When Rb3Ce2TmS6 (space group C2/m, No. 12) is calculated with hybrid DFT (HSE06) (remark: 4f levels left out), the theoretical bandgap energy is 3.0 eV.
When UCI (space group C2/m, No. 12) is calculated with r2SCAN+rVV10, the heat of formation is -0.7 eV per atom.